Calculated properties

BaCu3Te3 in P63/m by r2SCAN meta-GGA -> net moment 0.00 μB per atom
In2SeS in R-3m by r2SCAN meta-GGA -> net moment 0.00 μB per atom
LiBO2 in Cmc21 by r2SCAN meta-GGA -> net moment 0.00 μB per atom
LiGaCl$_4$ (lithium tetrachlorogallate) in I$\bar{4}$, tetragonal by r2SCAN meta-GGA -> net moment 0.00 μB per atom
MoNb$_2$TiN$_4$ in P$\bar{6}$m2, hexagonal by DFT-LDA -> net moment 0.00 μB per atom
PbDyBiS4 in Pnma by r2SCAN meta-GGA (remark: 4f moments left out) -> net moment 0.00 μB per atom
BrCl (bromine monochloride) in Cmcm, orthorhombic by rev-vdW-DF2 -> net moment 0.00 μB per atom
ScP2O6F in I-42d by DFT (PBEsol) -> net moment 0.00 μB per atom